Calculated properties

We ran SCAN+rVV10 on Li2AcBSe3S (Cm, #8) and found that its volume is 20.8 A^3/atom.

We ran HSE06 on Cd5S3Te2 (I-4m2, #119) (-0.75% strain applied along the [001] axis) and found that its ⟨ε⊥⟩ is 0.294 %.

We ran HSE06 on TiMoGeC3 (P3m1) (+1.6% biaxial strain in the (0001) plane, other dimensions held) and found that its strain energy is 10.02 meV/atom and its average in-plane normal stress (+ tensile, − compressive) is 7.767 GPa.

We ran PBEsol on YNiSb (F-43m, #216) (-3.6% biaxial strain parallel to (001)) (remark: without LO-TO splitting) and found that its maximum zone-center phonon frequency (no LO-TO splitting) is 232 cm^-1.